Calculated properties

At the r²SCAN with semicore states level, an O atom (bonded to 3 Ga at 1.91 to 1.95 Å) in non-crystalline In-Ga oxide of metal composition In:Ga = 1:5 (quenched sample no. 8, free of defects) (remark: such values missed their lab check; a learned potential made the glass) shows a ¹⁷O quadrupolar coupling constant C_Q of 6.06 MHz.

At the r²SCAN level, an O atom (bonded to 1 Ga and 2 Zn; 2.96 Å from the defect) at an O vacancy with one H 2.2 Å away (charge -1; as H on metal; the missing O was bonded to 1 Ga and 3 Zn; the metals nearest to the vacant site are Zn at 1.5 Å, Zn at 1.9 Å, Zn at 2.1 Å, Ga at 2.3 Å and Ga at 3.4 Å) in non-crystalline Ga-Zn oxide of metal composition Ga:Zn = 1:1 (remark: such values missed their lab check; a learned potential made the glass; the structure isn't a minimum in HSE06; metals trap two of the electrons) shows a ¹⁷O quadrupolar coupling constant C_Q of 4.82 MHz and a quadrupolar asymmetry of 0.26.

At the r²SCAN with semicore states level, an O atom (bonded to 3 In at 2.04 to 2.21 Å) in non-crystalline In-Ga oxide of metal composition In:Ga = 3:1 (quenched sample no. 5, free of defects) (remark: such values missed their lab check; a learned potential made the glass; the sign means little, as η is near 1) shows a ¹⁷O quadrupolar coupling constant C_Q of -4.32 MHz.

At the LAK on r²SCAN geometries level, an O atom (bonded to 2 In and 2 Zn at 1.96 to 2.26 Å) in amorphous In-Zn oxide (In:Zn = 1:1) (defect-free, quenched sample 6) (remark: such values missed their lab check; a learned potential made the glass) shows a ¹⁷O quadrupolar coupling constant C_Q of -1.34 MHz.

At the HSE06 on r²SCAN geometries level, an O atom (bonded to 3 In and 1 Zn; 3.28 Å from the defect) at an O vacancy holding one H (charge +1; as H on metal; the missing O was bonded to 3 In and 1 Zn; nearest metals In at 2.3 Å, In at 2.4 Å, In at 2.4 Å, Zn at 2.7 Å and In at 2.9 Å) in non-crystalline In-Zn oxide of metal composition In:Zn = 2:1 (remark: such values missed their lab check; a learned potential made the glass; the structure isn't a minimum in HSE06; includes a lasting rearrangement of the glass) shows a ¹⁷O quadrupolar coupling constant C_Q of 2.43 MHz.

At the r²SCAN with semicore states level, an O atom (bonded to 2 Ga and 1 Zn at 1.83 to 1.94 Å) (the lower in coupling of 2 such) in non-crystalline Ga-Zn oxide of metal composition Ga:Zn = 2:1 (quenched sample no. 3, free of defects) (remark: such values missed their lab check; a learned potential made the glass) shows a ¹⁷O quadrupolar coupling constant C_Q of 5.30 MHz.

At the r²SCAN level, an O atom (bonded to 4 In; to 3 In without the defect; 3.38 Å from the defect) at an O vacancy with one H 3.8 Å away (charge -1; as H on metal; the missing O was bonded to 3 In; the metals nearest to the vacant site are In at 1.8 Å, In at 1.9 Å, In at 2.2 Å, In at 3.5 Å and In at 3.5 Å) in In₂O₃ (amorphous) (remark: such values missed their lab check; a learned potential made the glass; it may ionize in a larger cell; metals trap two of the electrons, and in HSE06 such forms are almost never as stable as charge +1; the sign means little, as η is near 1) shows a ¹⁷O quadrupolar coupling constant C_Q of -2.34 MHz and a quadrupolar asymmetry of 0.90.

According to r²SCAN, an O atom (bonded to 1 Ga and 3 Zn; 2.63 Å from the defect) at an O vacancy (charge 0; the missing O was bonded to 1 Ga and 3 Zn; nearest metals Zn at 1.6 Å, Zn at 1.7 Å, Ga at 1.8 Å, Zn at 2.3 Å and Zn at 3.5 Å) in non-crystalline Ga-Zn oxide of metal composition Ga:Zn = 1:2 (remark: such values missed their lab check; a learned potential made the glass) has a ¹⁷O quadrupolar coupling constant C_Q of 1.77 MHz and a quadrupolar asymmetry of 0.75.

According to LAK on r²SCAN geometries, an O atom (bonded to 3 In and 1 Ga; 3.12 Å from the defect) at interstitial H (charge +1; as a hydroxyl; nearest metals In at 2.5 Å, In at 2.6 Å, Ga at 2.6 Å, In at 3.0 Å and In at 3.3 Å) in non-crystalline In-Ga oxide of metal composition In:Ga = 2:1 (remark: such values missed their lab check; a learned potential made the glass) has a ¹⁷O quadrupolar coupling constant C_Q of -1.77 MHz.

At the HSE06 on r²SCAN geometries level, an O atom (neighbours Zn at 1.91 Å (which has 4 O), Zn at 1.92 Å (4 O), Zn at 1.92 Å (4 O), Zn at 2.41 Å (4 O); 2.79 Å from the defect) at interstitial H (charge -1; as H on metal; nearest metals Zn at 1.6 Å, Zn at 1.6 Å, Zn at 2.8 Å, Zn at 2.9 Å and Zn at 3.2 Å) in non-crystalline Ga-Zn oxide of metal composition Ga:Zn = 1:5 (remark: such values missed their lab check; a learned potential made the glass; usually not the lowest form at this charge; includes a lasting rearrangement of the glass) shows a ¹⁷O quadrupolar coupling constant C_Q of 2.33 MHz and a quadrupolar asymmetry of 0.34.

According to HSE06 on r²SCAN geometries, an O atom (bonded to 1 In, 1 Ga and 1 Zn; 3.23 Å from the defect) at interstitial H (charge -1; as a hydroxyl; nearest metals Ga at 2.4 Å, Ga at 2.5 Å, In at 2.6 Å, In at 2.7 Å and Zn at 3.2 Å) in In-Ga-Zn oxide (amorphous, 3:1:2 metal atomic ratio) (remark: such values missed their lab check; a learned potential made the glass; it may ionize in a larger cell; metals trap two of the electrons, and in HSE06 such forms are almost never as stable as charge +1) has a ¹⁷O quadrupolar coupling constant C_Q of 5.42 MHz.

At the LAK on r²SCAN geometries level, an O atom (bonded to 1 In and 2 Ga; 3.81 Å from the defect) at interstitial H (charge +1; as a hydroxyl; nearest metals Ga at 2.3 Å, Zn at 2.5 Å, In at 2.6 Å, Ga at 3.0 Å and In at 3.2 Å) in amorphous In-Ga-Zn oxide (In:Ga:Zn = 2:3:1) (remark: such values missed their lab check; a learned potential made the glass) shows a ¹⁷O quadrupolar coupling constant C_Q of 5.17 MHz.

At the r²SCAN with semicore states level, an O atom (bonded to 1 In and 3 Zn at 2.01 to 2.21 Å) in In-Ga-Zn oxide (amorphous, 5:1:6 metal atomic ratio) (quenched sample no. 7, free of defects) (remark: such values missed their lab check; a learned potential made the glass) shows a ¹⁷O quadrupolar coupling constant C_Q of -1.93 MHz.

At the HSE06 on r²SCAN geometries level, an O atom (bonded to 2 In, 1 Ga and 1 Zn; to 1 In, 1 Ga and 1 Zn without the defect; 3.84 Å from the defect) at an O vacancy (charge 0; the missing O was bonded to 1 In, 1 Ga and 1 Zn; nearest metals In at 1.8 Å, Ga at 2.5 Å, Zn at 2.6 Å, Zn at 2.7 Å and In at 3.3 Å) in In-Ga-Zn oxide (amorphous, 3:2:1 metal atomic ratio) (remark: such values missed their lab check; a learned potential made the glass; it may ionize in a larger cell) shows a ¹⁷O quadrupolar coupling constant C_Q of -4.28 MHz.

At the HSE06 on r²SCAN geometries level, an O atom (bonded to 1 In and 3 Zn; 3.89 Å from the defect) at an O vacancy (charge 0; the missing O was bonded to 1 In, 1 Ga and 1 Zn; nearest metals Ga at 1.7 Å, Zn at 1.7 Å, In at 2.2 Å, In at 3.0 Å and Zn at 3.3 Å) in In-Ga-Zn oxide (amorphous, 2:1:3 metal atomic ratio) (remark: such values missed their lab check; a learned potential made the glass) shows a ¹⁷O quadrupolar coupling constant C_Q of -2.90 MHz.

At the LAK on r²SCAN geometries level, an O atom (bonded to 4 Zn at 1.93 to 2.05 Å) in In-Ga-Zn oxide (amorphous, 1:1:4 metal atomic ratio) (quenched sample no. 6, free of defects) (remark: such values missed their lab check; a learned potential made the glass) shows a ¹⁷O quadrupolar coupling constant C_Q of 3.38 MHz.

According to LAK on r²SCAN geometries, an O atom (bonded to 4 Zn; 3.64 Å from the defect) at an O vacancy holding two H (charge +2; as one H on metal and a hydroxyl; the missing O was bonded to 2 Ga and 1 Zn; nearest metals Ga at 1.8 Å, Ga at 1.9 Å, Zn at 2.6 Å, Zn at 3.2 Å and Ga at 3.4 Å) in In-Ga-Zn oxide (amorphous, 1:3:6 metal atomic ratio) (remark: such values missed their lab check; a learned potential made the glass) has a ¹⁷O quadrupolar coupling constant C_Q of 1.89 MHz.

According to LAK on r²SCAN geometries, an O atom (bonded to 1 In, 1 Ga and 1 Zn; 3.60 Å from the defect) at interstitial H (charge -1; as a hydroxyl; nearest metals In at 2.7 Å, In at 2.9 Å, Ga at 3.1 Å, Ga at 3.2 Å and In at 3.2 Å) in In-Ga-Zn oxide (amorphous, 1:2:1 metal atomic ratio) (remark: such values missed their lab check; a learned potential made the glass; metals trap two of the electrons, and in HSE06 such forms are almost never as stable as charge +1; includes a lasting rearrangement of the glass) has a ¹⁷O quadrupolar coupling constant C_Q of 5.05 MHz.

According to r²SCAN, an O atom (neighbours Ga at 1.88 Å (which has 4 O), Ga at 1.96 Å (4 O), Zn at 2.15 Å (3 O), In at 2.16 Å (5 O); 2.33 Å from the defect) at an O vacancy (charge 0; the missing O was bonded to 2 In, 1 Ga and 1 Zn; nearest metals Zn at 1.7 Å, Ga at 2.0 Å, In at 2.4 Å, In at 2.6 Å and Ga at 3.2 Å) in In-Ga-Zn oxide (amorphous, 4:1:1 metal atomic ratio) (remark: such values missed their lab check; a learned potential made the glass) has a ¹⁷O quadrupolar coupling constant C_Q of 2.61 MHz and a quadrupolar asymmetry of 0.36.

At the r²SCAN level, an O atom (bonded to 2 In and 2 Zn; 3.45 Å from the defect) at an O vacancy holding one H (charge +1; as H on metal; the missing O was bonded to 1 In and 3 Zn; nearest metals Zn at 1.7 Å, In at 1.9 Å, Zn at 2.2 Å, Zn at 2.7 Å and In at 3.3 Å) in non-crystalline In-Zn oxide of metal composition In:Zn = 1:2 (remark: such values missed their lab check; a learned potential made the glass) shows a ¹⁷O quadrupolar coupling constant C_Q of -2.86 MHz and a quadrupolar asymmetry of 0.43.

At the LAK on r²SCAN geometries level, an O atom (bonded to 3 Ga; to 3 Ga and 1 Zn without the defect; 2.87 Å from the defect) at an O vacancy holding two H (charge 0; as two H on metals; the missing O was bonded to 3 Ga; nearest metals Ga at 1.7 Å, Ga at 1.9 Å, Ga at 2.1 Å, Zn at 2.9 Å and Ga at 3.0 Å) in non-crystalline Ga-Zn oxide of metal composition Ga:Zn = 5:1 (remark: such values missed their lab check; a learned potential made the glass) shows a ¹⁷O quadrupolar coupling constant C_Q of 4.53 MHz.

At the r²SCAN level, an O atom (bonded to 1 In, 1 Ga and 2 Zn; 3.08 Å from the defect) at an O vacancy with one H 2.9 Å away (charge -1; as H on metal; the missing O was bonded to 2 In, 1 Ga and 1 Zn; the metals nearest to the vacant site are Ga at 1.6 Å, In at 1.9 Å, Zn at 2.3 Å, In at 2.3 Å and Zn at 3.0 Å) in In-Ga-Zn oxide (amorphous, 2:1:1 metal atomic ratio) (remark: such values missed their lab check; a learned potential made the glass; it may ionize in a larger cell; metals trap two of the electrons, and in HSE06 such forms are almost never as stable as charge +1) shows a ¹⁷O quadrupolar coupling constant C_Q of 2.59 MHz and a quadrupolar asymmetry of 0.82.

At the HSE06 on r²SCAN geometries level, an O atom (bonded to 2 In and 1 Ga; 2.46 Å from the defect) at interstitial H (charge -1; as H on metal; nearest metals Ga at 1.8 Å, In at 1.9 Å, Ga at 2.2 Å, Ga at 3.2 Å and Ga at 3.3 Å) in In-Ga-Zn oxide (amorphous, 1:4:1 metal atomic ratio) (remark: such values missed their lab check; a learned potential made the glass; usually not the lowest form at this charge; includes a lasting rearrangement of the glass) shows a ¹⁷O quadrupolar coupling constant C_Q of 5.93 MHz.

According to HSE06 on r²SCAN geometries, an O atom (bonded to 2 In and 1 Zn; to 2 In and 2 Zn without the defect; 3.76 Å from the defect) at interstitial H (charge +1; as a hydroxyl; nearest metals Zn at 2.3 Å, Zn at 2.4 Å, Ga at 2.8 Å, Zn at 3.1 Å and Ga at 3.2 Å) in In-Ga-Zn oxide (amorphous, 1:1:2 metal atomic ratio) (remark: such values missed their lab check; a learned potential made the glass) has a ¹⁷O quadrupolar coupling constant C_Q of -2.58 MHz.

At the r²SCAN level, an O atom (bonded to 5 Zn; to 4 Zn without the defect; 3.93 Å from the defect) at interstitial H (charge +1; as a hydroxyl; nearest metals Zn at 2.2 Å, Zn at 2.3 Å, Zn at 2.4 Å, Zn at 2.5 Å and Zn at 2.6 Å) in non-crystalline In-Zn oxide of metal composition In:Zn = 1:5 (remark: such values missed their lab check; a learned potential made the glass) shows a ¹⁷O quadrupolar coupling constant C_Q of 3.25 MHz and a quadrupolar asymmetry of 0.35.

At the LAK on r²SCAN geometries level, an O atom (bonded to 2 In, 1 Ga and 1 Zn at 1.90 to 2.39 Å) in In-Ga-Zn oxide (amorphous, 2:1:2 metal atomic ratio) (quenched sample no. 5, free of defects) (remark: such values missed their lab check; a learned potential made the glass) shows a ¹⁷O quadrupolar coupling constant C_Q of -2.83 MHz.

According to r²SCAN, an O atom (bonded to 1 In and 2 Ga; 3.34 Å from the defect) at an O vacancy (charge 0; the missing O was bonded to 1 In and 3 Ga; nearest metals Ga at 1.6 Å, Ga at 1.7 Å, Ga at 2.3 Å, In at 2.7 Å and Ga at 3.2 Å) in amorphous In-Ga oxide (In:Ga = 1:2) (remark: such values missed their lab check; a learned potential made the glass) has a ¹⁷O quadrupolar coupling constant C_Q of 5.73 MHz and a quadrupolar asymmetry of 0.23.

According to r²SCAN, an O atom (bonded to 3 In and 1 Zn; 2.91 Å from the defect) at interstitial H (charge +1; as a hydroxyl; nearest metals Zn at 2.4 Å, In at 2.6 Å, Zn at 2.7 Å, In at 2.7 Å and In at 2.8 Å) in non-crystalline In-Zn oxide of metal composition In:Zn = 5:1 (remark: such values missed their lab check; a learned potential made the glass) has a ¹⁷O quadrupolar coupling constant C_Q of 1.68 MHz and a quadrupolar asymmetry of 0.72.

At the LAK on r²SCAN geometries level, an O atom (bonded to 4 In; 3.27 Å from the defect) at an O vacancy (charge +2; the missing O was bonded to 4 In; nearest metals In at 2.1 Å, In at 2.2 Å, In at 2.5 Å, In at 2.7 Å and In at 3.0 Å) in In-Ga-Zn oxide (amorphous, 10:1:1 metal atomic ratio) (remark: such values missed their lab check; a learned potential made the glass; includes a lasting rearrangement of the glass) shows a ¹⁷O quadrupolar coupling constant C_Q of 3.31 MHz.

According to LAK on r²SCAN geometries, an O atom (bonded to 3 In; 3.56 Å from the defect) at interstitial H (charge -1; as a hydroxyl; nearest metals Ga at 2.3 Å, In at 2.6 Å, In at 2.7 Å, Ga at 2.7 Å and Ga at 2.7 Å) in non-crystalline In-Ga oxide of metal composition In:Ga = 1:1 (remark: such values missed their lab check; a learned potential made the glass; metals trap two of the electrons, and in HSE06 such forms are almost never as stable as charge +1; includes a lasting rearrangement of the glass; the sign means little, as η is near 1) has a ¹⁷O quadrupolar coupling constant C_Q of -3.25 MHz.

At the r²SCAN with semicore states level, an O atom (bonded to 3 Ga at 1.83 to 1.98 Å) (the higher in coupling of 2 such) in Ga₂O₃ (amorphous) (quenched sample no. 8, free of defects) (remark: such values missed their lab check; a learned potential made the glass) shows a ¹⁷O quadrupolar coupling constant C_Q of 5.47 MHz.

According to LAK on r²SCAN geometries, an O atom (bonded to 1 In, 1 Ga and 2 Zn; 3.14 Å from the defect) at interstitial H (charge -1; as H on metal; nearest metals Zn at 1.6 Å, Ga at 1.8 Å, In at 3.1 Å, In at 3.3 Å and In at 3.3 Å) in In-Ga-Zn oxide (amorphous, 3:1:1 metal atomic ratio) (remark: such values missed their lab check; a learned potential made the glass; usually not the lowest form at this charge) has a ¹⁷O quadrupolar coupling constant C_Q of -2.37 MHz.